Simulation summary

r²SCAN run on an extra O atom in amorphous Pd80Si20, in one cell, at the most stable site, with nearby atoms Si 1.65, Pd 2.22, Pd 2.23, Pd 2.33 Å away, without zero-point energy (remark: not checked against measurements; a learned potential made the glass) finished: solution energy at the most stable site (per atom, from triplet O2 gas) = -0.82 eV
RPBE//rev-vdW-DF2 run on dissociation of adsorbed SiHOC(CH3)(CHC(CH3)(O)) into acac* and SiH* on Pt(111), acac: acetylacetonate finished: activation barrier from the adsorbed reactant = 0.68 eV